Simulation summary

Within optB88-vdW on rev-vdW-DF2 geometries, an ordered monolayer of the thiol C11H25NS (R-SH → RS* + H*, R = 11-aminoundecyl, H* on a surface anion) on pristine m-WO3(001) (molecular coverage 1.84 nm⁻², 1 per periodic cell) (remark: not checked against measurements; protons moved, so the layer isn't quite the equation's product) is found to have a reaction energy per molecule relative to the uncoated surface and gas-phase molecules (negative = favorable) of -2.24 eV.
Within HSE06 (partly with r²SCAN force constants) + T-matrix and Boltzmann transport, a Ni_Ga center in GaAs (neutral defect with 3 unpaired electrons) (remark: the same calculation in r2SCAN missed its lab check; leaves out scattering by the defect's spin or reorientation; from a small supercell, whose images affect the defect strongly) is found to have a lattice thermal conductivity at room temperature for a defect concentration of 1 × 10¹⁷ cm⁻³ of 46.1 W m-1 K-1, a κ_lat(300 K) at a defect concentration of 1×10¹⁸ cm⁻³ of 45.5 W m-1 K-1, a lattice heat conductivity for 1 × 10¹⁹ defects per cubic centimeter at room temperature of 41.8 W m-1 K-1, a κ_latt(300 K) at a defect concentration of 1×10²⁰ cm⁻³ of 29.2 W m-1 K-1 and a phonon thermal conductivity at room temperature and a defect density of 1 × 10²¹ cm⁻³ of 12.3 W m-1 K-1.
The recoil ejection of HfF2 from the surface of monoclinic HfO2(-111), initially bare, with O replaced by 2 F at 0.8 per nm² (collective kick of the HfF2 unit (shared ligands in) along the surface normal, outward, 5 Hf–O and 3 F–Hf bonds to the surface, Hf at −1.23 Å relative to the highest atom, 1.31 nm² cell, 0 K) was studied in PBEsol on r²SCAN geometries (remark: not checked against measurements), where its unrelaxed removal energy of neutral HfF2 (all atoms fixed) equals 21.08 eV.
An ordered monolayer of the phosphonic acid C12H24F3O3P (R-PO(OH)2 → RPO3H* + H*, R = 12,12,12-trifluorododecyl, H* on a surface anion) on bare GaN(10-10) (3.04 molecules per nm², 1 per cell) was studied in optB88-vdW on rev-vdW-DF2 geometries (remark: this kind of calculation missed its lab check; such changes were mostly too negative; protons moved, so the layer isn't quite the equation's product), where its work function change upon coating (vacuum level shift, no band bending) equals 1.14 eV.
The Al_Ge–N_O center in quartz-type GeO2 (most stable geometry for each charge state) was studied in hybrid DFT (HSE06) (remark: the pair may not be bound; the supercell may bias an open shell's anisotropy; not checked against measurements), where its ΔEf (q = -1, EF = E_VBM) at a hydrostatic volume change ΔV/V0 = -1.5% equals 22 meV, its ΔEf (q = -1, EF = E_VBM) at a hydrostatic volume change ΔV/V0 = +1.5% equals -25 meV, its ΔE_form (-2% biaxial strain, (001) plane, q = -1, EF at VBM) equals 45 meV, its ΔE_form (+2% biaxial strain, (001) plane, q = -1, EF at VBM) equals -79 meV, its change in defect formation energy at -1% strain under uniaxial stress along [100] for charge state -1, most favorable orientation, Fermi level at the VBM equals 2 meV and its change in defect formation energy at +1% strain under uniaxial stress along [100] for charge state -1, most favorable orientation, Fermi level at the VBM equals -28 meV.
N-doped Pca2₁ HfO2 with N substituting on 3.12% of the anion sublattice and compensating O vacancies on 1.56% of O sites (biaxially strained (0%) (111) film, Hf32O61N2 cell, single-domain reversal with the polar and non-polar spacer layers swapping roles) was studied in r²SCAN+rVV10 (remark: not checked against measurements), where its energy difference between the reversed and initial states at fixed dopant positions equals 32.2 meV per formula unit, its ferroelectric polarization Ps along c, half of the total reversal 2P_s equals 51.7 μC cm⁻² and its out-of-plane Ps equals 30.1 μC cm⁻².
Within HSE06-D3(BJ)//r²SCAN+rVV10, the etch step F2(g) → F (on the site's neighbour Si) + F (on the site's own Si), with the surface's Si-Si (the named bond) parted (the first reaction of F2 near the Si-Si back bond of (*GeH)(*Si)2SiH) on H-terminated Si0.5Ge0.5(100)-(2×1) with one H per dimer atom (near the site: one Si that starts bonded to Si at 2.35, Si at 2.36, Si at 2.40 and Ge at 2.41 Å, 1.22 nm² cell) (remark: not checked against measurements; one random arrangement of the alloy) is found to have an E_rxn (product minus isolated reactants) of -6.82 eV.
rock-salt MgO with 2 Ti for Mg and 4 Li for Mg in 16 formula units (lowest arrangement found, stress-free, space group C2/m, pseudocubic axes a ≤ b ≤ c) was studied in PBEsol on r²SCAN+rVV10 geometries (remark: not checked against measurements), where its average a-axis dynamical effective charge of lithium equals 1.06 e, its average Li Born charge Z* parallel to b equals 1.06 e, its avg. Li Born effective charge (BEC, cc component) equals 1.21 e, its average a-axis dynamical effective charge of oxygen equals -2.09 e, its average O Born charge Z* parallel to b equals -2.09 e and its avg. O Born effective charge (BEC, cc component) equals -2.10 e.